First-principles data

When rock-salt sodium iodide is calculated with HSEsol, the theoretical direct gap E_g,dir is 4.649 eV. Measurements on it find a band gap of 5.8 eV.

We ran PBEsol on In2GaAs2Sb (11-20) (P3m1) (8.6 Å film) and found that its average nearest-neighbor distance is 2.575 Å, its slab thickness d between the centres of the outermost atoms is 7.690 Å and its shortest nearest-neighbor distance is 2.441 Å.

We ran PBE on zinc-blende boron phosphide (110) (F-43m) (9.6 Å film) and found that its ionization potential is 5.58 eV.

When Sc2GeSiO7 (Cm) is calculated with SevenNet-l3i5 (machine-learned potential), the cell volume per atom is 12.3 Å^3/atom.

When the (10-10) surface of indium nitride (InN) (6.1 Å film) is calculated with PBE, the E_vac − E_CBM is 4.28 eV. Experiment gives InN (P63mc) an electron affinity of 5.8 eV (approximate).

When GaAl4Sb5 (100) (Imm2) (6.5 Å film) is calculated with r²SCAN, the theoretical direct gap E_g,dir is 0.497 eV. When Al0.8Ga0.2Sb (alloy, F-43m) is measured, the band gap is 1.49 eV (300 K, cast ingot, p-type 8.6e17 to 2.8e18 cm-3, optical).

We ran PBEsol on WMoSi4 (010) (Cmmm) (15.6 Å film) and found that its average nearest-neighbor distance is 2.558 Å, its slab thickness d between the centres of the outermost atoms is 14.16 Å and its shortest nearest-neighbor distance is 2.503 Å.

When a neutral H interstitial defect in aluminum nitride (AlN) (36-atom cell, N-rich) is calculated with PBEsol (remark: doubtful: it includes the strain energy of another functional's geometry), the formation enthalpy is 2.61 eV.

We ran PET-OMat-S (machine-learned potential) on substitutional Al on the Si site in SiGe (Pmma) (1 in 16) and found that its ΔE_sub is 0.34 eV.

We ran r²SCAN on substitutional S on the As site in BaAgAs (P63/mmc) (1 in 8) and found that its a-axis length is 4.614 Å, its length of lattice vector c is 9.013 Å, its avg. dopant–NN distance (3 neighbors) is 2.760 Å and its per-atom volume change ΔV/V_0 is -0.371 %.

When a freestanding sheet of BiSbTe3 (C2/m) (2 layers) is calculated with r²SCAN+D3(BJ), the E_vac − E_CBM is 4.29 eV.

We ran PBE on BaSrMg2 (Cm) and found that its cell volume per atom is 39.0 Å^3/atom.

We ran RPBE on K substituting for Ba in BaAg2S2 (P-3m1) (25% K) and found that its theoretical largest spacing between adjacent energy levels near the Fermi level is 1.084 eV and its theoretical occupied-unoccupied gap is 0.000 eV.

We ran PET-OMat-S+D3(BJ) (machine-learned potential) on HgMg3S2Te2 (11-20) (P3m1) (8.6 Å film) and found that its surface formation energy is 0.38 J/m².

We ran LDA on a slab model of the (001) surface of nickel monosilicide (NiSi) (about 8 Å thick, with Al for the outermost Si) and found that its WF is 4.22 eV.

When a neutral Al vacancy in GaAlN2 (P3m1) (36-atom cell) is calculated with PBEsol, the average outward relaxation of the first-neighbor shell around the defect is 0.226 Å and the maximum host-atom displacement is 0.244 Å.

When a neutral Si vacancy in MgZnSiO4 (Imma) (28-atom cell, from the pure elements) is calculated with PBE+D3 (remark: doubtful: it includes the strain energy of another functional's geometry), the formation enthalpy is 14.09 eV.

When substitutional Mn on the Co site in Heusler FeCo2Ge (Fm-3m) (1 in 16) is calculated with MACE-MPA-0 (machine-learned potential), the ΔE_sub is 0.27 eV.

When substitutional Bi on the Co site in PtCoO2 (R-3m) (1 in 7) is calculated with PBE, the ΔE_sub is 3.33 eV.

When the (110) surface of chromium tetraboride (CrB4) (Immm) (9.7 Å film) is calculated with LDA, the theoretical E_gap is 0.00 eV.

We ran r²SCAN on perovskite barium zirconium sulfide (Pnma) and found that its formation enthalpy is -2.15 eV per atom.

When CoCuSi4 (11-20) (R-3m) (7.7 Å film) is calculated with PBEsol, the density of states within about 0.2 eV of the Fermi energy is 0.321 states/eV per atom.

We ran TPSS on the (100) surface of zirconium titanate (ZrTiO4) (Pmma) (7.8 Å film) and found that its E_vac − E_CBM is 4.15 eV.

When CoNiSi4 (11-20) (R-3m) (3.8 Å film) is calculated with PET-OMat-S (machine-learned potential), the surface formation energy is 1.45 J/m².

We ran revPBE on Hf2Zr2TaNbN6 (C2) (remark: doubtful: it includes the strain energy of another functional's geometry) and found that its excess enthalpy over a mechanical mixture of Imm2 HfZrNbN3 and Imm2 HfZrTaN3 is -3.206 meV per atom.

When the (0001) surface of hexagonal Na3P (P63/mmc) (4.4 Å film) is calculated with PBE+D3(BJ) (remark: doubtful: it includes the strain energy of another functional's geometry), the surface formation energy is 0.51 J/m².

When CsBSe3 (001) (P21/c) (8.9 Å film) is calculated with PBE, the E_vac − E_CBM is 2.85 eV.

We ran PBE on MnFeIn4O8 (F-43m) (remark: not the ground state) and found that its maximum site-projected spin moment is 4.544 Bohr magnetons.

When Na2MgSe2 (Ibam) is calculated with LDA, the theoretical largest spacing between adjacent energy levels near the Fermi level is 2.052 eV and the theoretical occupied-unoccupied gap is 2.052 eV.

When Pb substituting for Ga in InGaSe2 (P-6m2) (1 in 8) is calculated with PBE+D3(BJ) (remark: doubtful: the moment doesn't fit the electron count, so bands are partly filled on this k-mesh), the theoretical occupied-unoccupied gap is 0.000 eV.

We ran SevenNet-0 (machine-learned potential) on NaLiTaNbO6 (R3) and found that its Hill shear modulus is 49.98 GPa, its polycrystalline Young's modulus (Hill) is 128.0 GPa, its elastic constant C11 is 167.9 GPa, its elastic constant C12 is 50.65 GPa, its elastic constant C13 is 62.43 GPa and its elastic constant C33 is 191.8 GPa.

We ran revPBE+D3(BJ) on pyrite-type magnesium ditelluride (111) (12.3 Å film) and found that its ionization potential is 5.51 eV.